Relaxed structures from a DFT study of interstitial C at the Si core of the Frank partial of vacancy type in SiC (P63mc)

They can include metastable forms and reference structures, such as a clean host or a free molecule. Learned potentials proposed many of the starting structures, and made any amorphous part.

The defect in the perfect supercell (C385Si384, charge +1, net moment 1 μB), relaxed in r2SCAN:
769
Lattice="15.992 -20.1532 0 15.992 20.1532 0 0 0 12.3107" pbc="T T T"
C 17.765 -15.74 0.003
C 10.657 -13.223 0
C 21.322 -13.229 0
Si 14.211 -12.587 -0.001
Si 19.546 -12.594 0
C 8.884 -10.702 -0.001
C 14.215 -10.696 0
C 19.546 -10.701 0
Si 10.66 -10.075 -0.001
Si 15.992 -10.073 0
Si 21.323 -10.077 0
C 10.664 -8.188 -0.001
C 15.993 -8.187 0
C 21.323 -8.19 0
Si 12.441 -7.556 0
Si 17.77 -7.557 0
Si 23.099 -7.559 0
C 12.444 -5.663 -0.001
C 17.771 -5.663 0
C 23.099 -5.664 0
Si 10.669 -5.041 -0.001
Si 15.995 -5.039 0
Si 21.322 -5.04 0
Si 26.65 -5.041 -0.001
C 10.67 -3.153 -0.001
C 15.994 -3.151 0
C 21.321 -3.152 0
C 26.649 -3.15 -0.001
Si 14.219 -2.52 0
Si 19.544 -2.52 0
Si 24.868 -2.52 -0.001
C 14.217 -0.625 0
C 19.542 -0.626 0
Si 15.993 -0.002 0
Si 21.316 -0.002 0
C 10.666 1.887 -0.001
C 15.992 1.887 0
C 21.318 1.887 0
Si 7.12 2.522 -0.001
Si 12.442 2.518 -0.001
Si 17.767 2.517 0
Si 23.092 2.519 0
C 7.109 4.414 0
C 12.439 4.413 0
C 17.767 4.412 0
C 23.096 4.413 0
Si 10.663 5.037 -0.001
Si 15.991 5.035 0
Si 21.318 5.036 0
Si 26.644 5.043 -0.001
C 10.661 6.925 0
C 15.991 6.924 -0.001
C 21.321 6.924 -0.001
Si 8.885 7.557 0
Si 14.214 7.554 0
Si 19.544 7.552 -0.001
Si 24.872 7.558 -0.001
C 14.214 9.449 0
C 8.884 9.451 0
Si 10.661 10.074 0
Si 15.991 10.067 -0.001
C 10.661 11.963 0
Si 12.437 12.591 0
C 12.437 14.489 0
C 17.775 14.47 -0.001
C 15.993 16.977 0.003
Si 14.206 17.624 -0.001
Si 15.072 -17.59 1.539
C 15.091 -15.714 1.539
Si 13.313 -15.099 1.539
Si 18.656 -15.11 1.539
C 13.321 -13.217 1.539
C 18.656 -13.226 1.539
Si 11.544 -12.589 1.539
Si 16.88 -12.59 1.539
C 11.548 -10.697 1.539
C 16.881 -10.698 1.539
C 22.211 -10.703 1.539
Si 7.997 -10.081 1.539
Si 13.326 -10.073 1.539
Si 18.658 -10.075 1.539
C 8.001 -8.194 1.539
C 13.328 -8.187 1.539
C 18.658 -8.189 1.539
C 23.988 -8.19 1.539
Si 9.778 -7.56 1.539
Si 15.105 -7.556 1.539
Si 20.435 -7.558 1.539
Si 25.764 -7.56 1.539
C 9.782 -5.666 1.539
C 15.107 -5.663 1.539
C 20.435 -5.664 1.539
C 25.764 -5.664 1.539
Si 8.008 -5.047 1.539
Si 13.331 -5.039 1.539
Si 18.658 -5.039 1.539
Si 23.986 -5.041 1.539
C 2.763 -3.269 1.539
C 8.012 -3.157 1.539
C 13.332 -3.151 1.539
C 18.657 -3.151 1.539
C 23.985 -3.151 1.539
C 29.314 -3.146 1.539
Si 6.242 -2.53 1.539
Si 11.557 -2.521 1.539
Si 16.881 -2.52 1.539
Si 22.206 -2.52 1.539
Si 27.529 -2.519 1.539
C 1.379 -1.005 1.539
C 6.246 -0.631 1.539
C 11.556 -0.626 1.539
C 16.88 -0.626 1.539
C 22.203 -0.626 1.539
C 27.511 -0.623 1.539
C 0.327 -0.223 1.538
Si 2.922 -0.002 1.539
Si 8.021 -0.003 1.539
Si 13.332 -0.002 1.539
Si 18.655 -0.002 1.539
Si 23.975 -0.001 1.539
Si 29.266 0.01 1.539
C 2.658 1.858 1.539
C 8.004 1.887 1.539
C 13.328 1.887 1.539
C 18.655 1.887 1.539
C 23.981 1.888 1.539
C 29.305 1.895 1.539
Si 4.456 2.522 1.539
Si 9.781 2.519 1.539
Si 15.104 2.518 1.539
Si 20.43 2.518 1.539
Si 25.753 2.522 1.539
C 4.439 4.41 1.539
C 9.775 4.413 1.539
C 15.103 4.412 1.539
C 20.431 4.412 1.539
C 25.76 4.416 1.539
Si 8 5.039 1.539
Si 13.327 5.036 1.539
Si 18.655 5.035 1.539
Si 23.982 5.038 1.539
C 7.996 6.926 1.539
C 13.326 6.924 1.539
C 18.656 6.923 1.539
C 23.986 6.925 1.539
Si 6.22 7.557 1.539
Si 11.55 7.555 1.539
Si 16.879 7.552 1.539
Si 22.209 7.553 1.539
C 11.549 9.45 1.539
C 16.881 9.447 1.539
C 22.212 9.447 1.539
Si 7.996 10.075 1.539
Si 13.325 10.07 1.539
Si 18.659 10.065 1.539
C 13.325 11.96 1.539
C 18.664 11.954 1.539
Si 15.102 12.581 1.539
Si 20.453 12.565 1.539
C 20.474 14.446 1.539
C 15.101 14.478 1.539
Si 18.706 15.029 1.539
Si 13.324 15.108 1.539
Si 16.977 17.374 1.539
C 15.954 -18.175 3.114
Si 17.765 -17.63 3.088
C 17.765 -15.74 3.075
Si 15.985 -15.102 3.081
C 10.657 -13.223 3.078
C 15.99 -13.22 3.079
C 21.322 -13.229 3.077
Si 14.211 -12.587 3.078
Si 19.546 -12.594 3.078
C 8.884 -10.702 3.078
C 14.215 -10.696 3.078
C 19.546 -10.701 3.077
Si 10.66 -10.075 3.078
Si 15.992 -10.073 3.078
Si 21.323 -10.077 3.077
C 10.664 -8.188 3.078
C 15.993 -8.187 3.077
C 21.323 -8.19 3.077
Si 7.116 -7.567 3.079
Si 12.441 -7.556 3.078
Si 17.77 -7.557 3.077
Si 23.099 -7.559 3.078
C 7.123 -5.672 3.08
C 12.444 -5.663 3.078
C 17.771 -5.663 3.077
C 23.099 -5.664 3.077
Si 5.351 -5.058 3.079
Si 10.669 -5.041 3.078
Si 15.995 -5.039 3.077
Si 21.322 -5.04 3.077
Si 26.65 -5.041 3.078
C 5.36 -3.167 3.081
C 10.67 -3.153 3.078
C 15.994 -3.151 3.077
C 21.321 -3.152 3.077
C 26.649 -3.15 3.078
Si 3.592 -2.555 3.084
Si 8.898 -2.523 3.079
Si 14.219 -2.52 3.078
Si 19.544 -2.52 3.077
Si 24.868 -2.52 3.078
C 3.636 -0.644 3.112
C 8.897 -0.627 3.08
C 14.217 -0.625 3.078
C 19.542 -0.626 3.077
C 24.861 -0.625 3.079
C 30.111 -0.626 3.11
Si 5.397 -0.003 3.097
Si 10.673 -0.002 3.079
Si 15.993 -0.002 3.077
Si 21.316 -0.002 3.078
Si 26.628 0.002 3.081
C 5.341 1.885 3.079
C 10.666 1.887 3.078
C 15.992 1.887 3.077
C 21.318 1.887 3.077
C 26.642 1.89 3.079
Si 7.12 2.522 3.078
Si 12.442 2.518 3.078
Si 17.767 2.517 3.077
Si 23.092 2.519 3.078
Si 28.413 2.53 3.083
C 7.109 4.414 3.077
C 12.439 4.413 3.078
C 17.767 4.412 3.078
C 23.096 4.413 3.077
C 28.424 4.422 3.079
Si 5.333 5.038 3.079
Si 10.663 5.037 3.078
Si 15.991 5.035 3.078
Si 21.318 5.036 3.078
Si 26.644 5.043 3.078
C 10.661 6.925 3.078
C 15.991 6.924 3.078
C 21.321 6.924 3.078
Si 8.885 7.557 3.078
Si 14.214 7.554 3.078
Si 19.544 7.552 3.078
Si 24.872 7.558 3.078
C 14.214 9.449 3.078
C 19.547 9.446 3.079
C 8.884 9.451 3.078
Si 10.661 10.074 3.078
Si 15.991 10.067 3.078
Si 21.326 10.065 3.08
C 10.661 11.963 3.078
C 15.992 11.957 3.079
C 21.331 11.951 3.083
Si 12.437 12.591 3.078
Si 17.772 12.575 3.081
C 12.437 14.489 3.078
C 17.775 14.47 3.078
Si 15.989 15.077 3.085
C 15.993 16.977 3.074
Si 14.206 17.624 3.078
Si 31.789 0.139 3.249
C 15.089 -15.704 4.63
Si 13.311 -15.095 4.621
Si 18.657 -15.112 4.616
C 13.32 -13.215 4.617
C 18.656 -13.226 4.616
Si 11.543 -12.588 4.617
Si 16.88 -12.588 4.617
C 11.548 -10.697 4.617
C 16.881 -10.697 4.616
C 22.211 -10.703 4.616
Si 7.997 -10.08 4.618
Si 13.326 -10.073 4.617
Si 18.658 -10.075 4.616
C 8 -8.192 4.619
C 13.328 -8.187 4.617
C 18.659 -8.188 4.616
C 23.988 -8.19 4.616
Si 9.777 -7.559 4.617
Si 15.105 -7.555 4.616
Si 20.435 -7.558 4.616
Si 25.764 -7.56 4.616
C 9.781 -5.665 4.618
C 15.107 -5.662 4.616
C 20.435 -5.664 4.616
C 25.764 -5.664 4.616
Si 8.007 -5.044 4.618
Si 13.331 -5.039 4.617
Si 18.658 -5.039 4.616
Si 23.985 -5.041 4.617
C 8.01 -3.155 4.619
C 13.332 -3.151 4.617
C 18.657 -3.152 4.616
C 23.984 -3.152 4.617
C 29.317 -3.154 4.617
C 2.667 -3.148 4.612
Si 6.24 -2.528 4.622
Si 11.557 -2.52 4.617
Si 16.881 -2.52 4.616
Si 22.206 -2.521 4.617
Si 27.532 -2.522 4.619
C 0.868 -0.607 4.594
C 6.25 -0.631 4.633
C 11.556 -0.626 4.618
C 16.88 -0.626 4.616
C 22.202 -0.626 4.617
C 27.504 -0.625 4.629
Si 2.67 0.003 4.608
Si 8.02 -0.002 4.624
Si 13.332 -0.001 4.617
Si 18.654 -0.002 4.616
Si 23.974 -0.001 4.618
C 2.664 1.887 4.615
C 8.002 1.887 4.618
C 13.329 1.887 4.617
C 18.654 1.887 4.616
C 23.979 1.888 4.617
C 29.3 1.899 4.626
Si 4.447 2.52 4.617
Si 9.78 2.519 4.617
Si 15.105 2.518 4.617
Si 20.429 2.518 4.616
Si 25.752 2.523 4.618
C 4.441 4.412 4.616
C 9.774 4.413 4.617
C 15.103 4.412 4.616
C 20.431 4.412 4.616
C 25.759 4.416 4.617
Si 7.999 5.038 4.617
Si 13.327 5.036 4.617
Si 18.655 5.035 4.616
Si 23.981 5.039 4.617
C 7.996 6.925 4.616
C 13.326 6.925 4.617
C 18.656 6.923 4.617
C 23.985 6.926 4.617
Si 6.22 7.557 4.616
Si 11.55 7.555 4.617
Si 16.879 7.553 4.617
Si 22.209 7.554 4.617
C 16.881 9.448 4.617
C 22.213 9.447 4.619
C 11.549 9.45 4.616
Si 7.996 10.075 4.616
Si 13.326 10.071 4.616
Si 18.659 10.068 4.618
C 13.325 11.961 4.617
C 18.66 11.957 4.619
Si 15.102 12.584 4.619
Si 20.438 12.587 4.617
C 15.101 14.48 4.622
C 20.439 14.486 4.615
Si 13.323 15.108 4.619
Si 18.661 15.105 4.616
Si 16.88 17.636 4.602
Si 15.072 -17.577 4.654
Si 29.256 0.007 4.652
C 15.993 17.009 6.149
C 15.982 -18.254 6.159
Si 17.765 -17.628 6.157
C 17.764 -15.736 6.154
Si 15.989 -15.096 6.162
C 10.657 -13.223 6.155
C 15.992 -13.215 6.158
C 21.322 -13.228 6.155
Si 14.212 -12.586 6.156
Si 19.546 -12.594 6.155
C 8.885 -10.701 6.156
C 14.215 -10.696 6.155
C 19.546 -10.701 6.155
Si 10.661 -10.075 6.156
Si 15.993 -10.072 6.155
Si 21.323 -10.078 6.155
C 10.664 -8.188 6.156
C 15.994 -8.186 6.155
C 21.323 -8.19 6.155
Si 7.111 -7.56 6.155
Si 12.441 -7.556 6.155
Si 17.771 -7.556 6.155
Si 23.099 -7.559 6.155
C 7.112 -5.665 6.155
C 12.443 -5.663 6.156
C 17.771 -5.663 6.155
C 23.099 -5.665 6.155
Si 5.336 -5.043 6.155
Si 10.668 -5.04 6.156
Si 15.995 -5.039 6.155
Si 21.322 -5.04 6.155
Si 26.65 -5.042 6.156
C 5.334 -3.152 6.154
C 10.669 -3.152 6.156
C 15.995 -3.151 6.155
C 21.32 -3.152 6.155
C 26.649 -3.152 6.157
Si 3.558 -2.522 6.155
Si 8.896 -2.522 6.158
Si 14.22 -2.52 6.155
Si 19.544 -2.52 6.155
Si 24.868 -2.521 6.156
C 3.549 -0.625 6.151
C 8.897 -0.627 6.161
C 14.219 -0.625 6.155
C 19.541 -0.626 6.155
C 24.858 -0.625 6.159
C 30.195 -0.62 6.158
Si 5.337 -0.003 6.156
Si 10.672 -0.002 6.158
Si 15.993 -0.002 6.155
Si 21.314 -0.002 6.155
Si 26.625 0.002 6.164
Si 31.972 0.01 6.168
C 5.331 1.885 6.155
C 10.665 1.887 6.156
C 15.992 1.887 6.155
C 21.316 1.887 6.155
C 26.638 1.891 6.158
Si 7.112 2.518 6.155
Si 12.442 2.519 6.156
Si 17.767 2.518 6.155
Si 23.09 2.52 6.155
Si 28.408 2.531 6.162
C 7.107 4.412 6.155
C 12.439 4.413 6.155
C 17.767 4.412 6.155
C 23.094 4.414 6.155
C 28.42 4.423 6.158
Si 5.332 5.038 6.155
Si 10.663 5.037 6.156
Si 15.991 5.035 6.155
Si 21.317 5.036 6.155
Si 26.642 5.044 6.156
C 10.661 6.925 6.155
C 15.991 6.924 6.155
C 21.32 6.924 6.156
Si 8.885 7.556 6.155
Si 14.215 7.555 6.155
Si 19.544 7.553 6.156
Si 24.872 7.559 6.156
C 19.546 9.448 6.156
C 8.884 9.451 6.155
C 14.215 9.45 6.155
Si 10.661 10.074 6.155
Si 15.992 10.071 6.156
Si 21.323 10.072 6.156
C 10.661 11.963 6.155
C 15.993 11.961 6.156
C 21.325 11.962 6.156
Si 12.437 12.592 6.156
Si 17.77 12.59 6.155
C 12.437 14.488 6.156
C 17.771 14.489 6.155
Si 15.994 15.113 6.155
Si 14.211 17.633 6.156
Si 15.091 -17.62 7.694
C 15.097 -15.729 7.694
Si 13.318 -15.104 7.694
Si 18.657 -15.111 7.694
C 13.324 -13.22 7.694
C 18.656 -13.225 7.694
Si 11.545 -12.59 7.694
Si 16.882 -12.584 7.694
C 11.55 -10.698 7.694
C 16.882 -10.695 7.694
C 22.211 -10.703 7.694
Si 7.996 -10.078 7.694
Si 13.326 -10.072 7.694
Si 18.659 -10.074 7.694
C 7.998 -8.189 7.694
C 13.329 -8.186 7.694
C 18.659 -8.188 7.694
C 23.988 -8.19 7.694
Si 9.776 -7.557 7.694
Si 15.106 -7.555 7.694
Si 20.435 -7.558 7.694
Si 25.763 -7.56 7.694
C 9.777 -5.663 7.694
C 15.107 -5.662 7.694
C 20.435 -5.664 7.694
C 25.763 -5.665 7.694
Si 8.001 -5.041 7.694
Si 13.332 -5.039 7.694
Si 18.658 -5.039 7.694
Si 23.985 -5.042 7.694
C 8.001 -3.152 7.694
C 13.333 -3.151 7.694
C 18.658 -3.152 7.694
C 23.984 -3.153 7.694
C 2.666 -3.15 7.694
C 29.316 -3.15 7.694
Si 6.225 -2.523 7.694
Si 11.559 -2.52 7.694
Si 16.882 -2.52 7.694
Si 22.205 -2.521 7.694
Si 27.535 -2.52 7.694
C 0.886 -0.621 7.694
C 6.22 -0.627 7.694
C 11.559 -0.626 7.694
C 16.88 -0.626 7.694
C 22.199 -0.626 7.694
C 27.529 -0.623 7.694
Si 2.667 0.002 7.694
Si 8.003 -0.003 7.694
Si 13.333 -0.001 7.694
Si 18.654 -0.002 7.694
Si 23.969 0 7.694
Si 29.302 0.006 7.694
C 2.662 1.889 7.694
C 7.998 1.886 7.694
C 13.329 1.887 7.694
C 18.654 1.886 7.694
C 23.976 1.888 7.694
C 29.307 1.896 7.694
Si 4.444 2.52 7.694
Si 9.777 2.518 7.694
Si 15.105 2.518 7.694
Si 20.429 2.518 7.694
Si 25.747 2.525 7.694
C 4.44 4.413 7.694
C 9.773 4.412 7.694
C 15.103 4.412 7.694
C 20.431 4.412 7.694
C 25.756 4.418 7.694
Si 7.997 5.037 7.694
Si 13.327 5.036 7.694
Si 18.654 5.035 7.694
Si 23.979 5.04 7.694
C 7.995 6.925 7.694
C 13.326 6.925 7.694
C 18.656 6.924 7.694
C 23.984 6.927 7.694
Si 6.22 7.557 7.694
Si 11.55 7.556 7.694
Si 16.879 7.554 7.694
Si 22.208 7.556 7.694
C 16.881 9.449 7.694
C 11.55 9.451 7.694
C 22.211 9.45 7.694
Si 7.996 10.074 7.694
Si 13.327 10.073 7.694
Si 18.658 10.072 7.694
C 13.328 11.964 7.694
C 18.659 11.963 7.694
Si 15.104 12.593 7.694
Si 20.437 12.592 7.694
C 15.105 14.493 7.694
C 20.437 14.489 7.694
Si 13.325 15.112 7.694
Si 18.661 15.111 7.694
Si 16.881 17.632 7.694
C 15.982 -18.254 9.229
Si 17.765 -17.628 9.23
C 17.764 -15.736 9.234
Si 15.989 -15.096 9.226
C 10.657 -13.223 9.232
C 15.992 -13.215 9.23
C 21.322 -13.228 9.233
Si 14.212 -12.586 9.232
Si 19.546 -12.594 9.233
C 8.885 -10.701 9.232
C 14.215 -10.696 9.233
C 19.546 -10.701 9.233
Si 10.661 -10.075 9.232
Si 15.993 -10.072 9.233
Si 21.323 -10.078 9.233
C 10.664 -8.188 9.232
C 15.994 -8.186 9.233
C 21.323 -8.19 9.233
Si 7.111 -7.56 9.232
Si 12.441 -7.556 9.232
Si 17.771 -7.556 9.233
Si 23.099 -7.559 9.233
C 7.112 -5.665 9.233
C 12.443 -5.663 9.232
C 17.771 -5.663 9.233
C 23.099 -5.665 9.233
Si 5.336 -5.043 9.233
Si 10.668 -5.04 9.232
Si 15.995 -5.039 9.233
Si 21.322 -5.04 9.233
Si 26.65 -5.042 9.232
C 5.334 -3.152 9.233
C 10.669 -3.152 9.231
C 15.995 -3.151 9.233
C 21.32 -3.152 9.233
C 26.649 -3.152 9.231
Si 3.558 -2.522 9.233
Si 8.896 -2.522 9.23
Si 14.22 -2.52 9.233
Si 19.544 -2.52 9.233
Si 24.868 -2.521 9.232
C 3.549 -0.625 9.237
C 8.897 -0.627 9.227
C 14.219 -0.625 9.233
C 19.541 -0.626 9.233
C 24.858 -0.625 9.229
C 30.195 -0.62 9.23
Si 5.337 -0.003 9.232
Si 10.672 -0.002 9.23
Si 15.993 -0.002 9.233
Si 21.314 -0.002 9.233
Si 26.625 0.002 9.224
Si 31.972 0.01 9.22
C 5.331 1.885 9.233
C 10.665 1.887 9.232
C 15.992 1.887 9.233
C 21.316 1.887 9.233
C 26.638 1.891 9.23
Si 7.112 2.518 9.232
Si 12.442 2.519 9.232
Si 17.767 2.518 9.233
Si 23.09 2.52 9.233
Si 28.408 2.531 9.226
C 7.107 4.412 9.233
C 12.439 4.413 9.232
C 17.767 4.412 9.233
C 23.094 4.414 9.233
C 28.42 4.423 9.23
Si 5.332 5.038 9.232
Si 10.663 5.037 9.232
Si 15.991 5.035 9.233
Si 21.317 5.036 9.233
Si 26.642 5.044 9.232
C 10.661 6.925 9.232
C 15.991 6.924 9.232
C 21.32 6.924 9.232
Si 8.885 7.556 9.232
Si 14.215 7.555 9.233
Si 19.544 7.553 9.232
Si 24.872 7.559 9.232
C 19.546 9.448 9.232
C 8.884 9.451 9.233
C 14.215 9.45 9.233
Si 10.661 10.074 9.233
Si 15.992 10.071 9.232
Si 21.323 10.072 9.232
C 10.661 11.963 9.233
C 15.993 11.961 9.231
C 21.325 11.962 9.232
Si 12.437 12.592 9.232
Si 17.77 12.59 9.232
C 12.437 14.488 9.232
C 17.771 14.489 9.233
Si 15.994 15.113 9.233
C 15.993 17.009 9.239
Si 14.211 17.633 9.232
Si 15.072 -17.577 10.734
Si 29.256 0.007 10.736
C 15.089 -15.704 10.758
Si 13.311 -15.095 10.767
Si 18.657 -15.112 10.772
C 13.32 -13.215 10.771
C 18.656 -13.227 10.772
Si 11.543 -12.588 10.771
Si 16.88 -12.588 10.771
C 11.548 -10.697 10.771
C 16.881 -10.697 10.772
C 22.211 -10.703 10.772
Si 7.997 -10.08 10.77
Si 13.326 -10.073 10.771
Si 18.658 -10.075 10.772
C 8 -8.192 10.769
C 13.328 -8.187 10.771
C 18.659 -8.188 10.772
C 23.988 -8.19 10.772
Si 9.777 -7.559 10.771
Si 15.105 -7.555 10.772
Si 20.435 -7.558 10.772
Si 25.764 -7.56 10.771
C 9.781 -5.665 10.77
C 15.107 -5.662 10.771
C 20.435 -5.664 10.772
C 25.764 -5.664 10.771
Si 8.007 -5.044 10.77
Si 13.331 -5.039 10.771
Si 18.658 -5.039 10.772
Si 23.985 -5.041 10.771
C 8.01 -3.155 10.769
C 13.332 -3.151 10.771
C 18.657 -3.152 10.772
C 23.984 -3.152 10.771
C 29.317 -3.154 10.771
C 2.667 -3.148 10.776
Si 6.24 -2.528 10.766
Si 11.557 -2.52 10.771
Si 16.881 -2.52 10.772
Si 22.206 -2.521 10.771
Si 27.532 -2.522 10.769
C 0.868 -0.607 10.793
C 6.25 -0.631 10.755
C 11.556 -0.626 10.77
C 16.88 -0.626 10.772
C 22.202 -0.626 10.771
C 27.504 -0.625 10.759
Si 2.67 0.003 10.78
Si 8.02 -0.002 10.764
Si 13.332 -0.001 10.771
Si 18.654 -0.002 10.772
Si 23.974 -0.001 10.77
C 2.664 1.887 10.773
C 8.002 1.887 10.77
C 13.329 1.887 10.771
C 18.654 1.887 10.772
C 23.979 1.888 10.771
C 29.3 1.899 10.762
Si 4.447 2.519 10.771
Si 9.78 2.519 10.771
Si 15.105 2.518 10.771
Si 20.429 2.518 10.772
Si 25.752 2.523 10.77
C 4.441 4.412 10.772
C 9.774 4.413 10.771
C 15.103 4.412 10.771
C 20.431 4.412 10.772
C 25.759 4.416 10.771
Si 7.999 5.038 10.771
Si 13.327 5.036 10.771
Si 18.655 5.035 10.771
Si 23.981 5.039 10.771
C 7.996 6.925 10.771
C 13.326 6.925 10.771
C 18.656 6.923 10.771
C 23.985 6.926 10.771
Si 6.22 7.557 10.771
Si 11.55 7.555 10.771
Si 16.879 7.553 10.771
Si 22.209 7.554 10.77
C 16.881 9.448 10.771
C 22.213 9.447 10.769
C 11.549 9.45 10.771
Si 7.996 10.075 10.771
Si 13.326 10.071 10.771
Si 18.659 10.068 10.77
C 13.325 11.961 10.771
C 18.66 11.957 10.769
Si 15.102 12.584 10.768
Si 20.438 12.587 10.771
C 15.101 14.481 10.766
C 20.439 14.486 10.773
Si 13.323 15.108 10.769
Si 18.661 15.105 10.772
Si 16.88 17.635 10.786
Si 31.789 0.139 12.139
C 15.954 -18.175 12.274
Si 17.765 -17.63 12.3
Si 15.986 -15.102 12.307
C 15.99 -13.22 12.309
Si 7.116 -7.567 12.309
C 7.123 -5.672 12.308
Si 5.351 -5.058 12.309
C 5.36 -3.167 12.307
Si 3.592 -2.555 12.304
Si 8.898 -2.523 12.309
C 3.636 -0.644 12.276
C 8.897 -0.627 12.308
C 24.861 -0.625 12.309
C 30.111 -0.626 12.278
Si 5.397 -0.003 12.291
Si 10.673 -0.002 12.309
Si 26.628 0.002 12.307
C 5.34 1.885 12.309
C 26.642 1.89 12.309
Si 28.413 2.53 12.305
C 28.424 4.422 12.309
Si 5.333 5.038 12.309
C 19.547 9.446 12.309
Si 21.326 10.065 12.307
C 15.992 11.957 12.309
C 21.331 11.951 12.305
Si 17.772 12.575 12.307
Si 15.989 15.077 12.303
